DFT results

r2SCAN meta-GGA predicts that Cu occupying Mo sites at a symmetric tilt boundary in C11b MoSi2 (boundary plane (112), tilt axis [1-10]) (areal solute density 1.22 atoms/nm²) (remark: not checked against measurements) has an energy of segregation from the same kind of site in bulk MoSi2 to the most stable site (negative if bound) of -0.65 eV.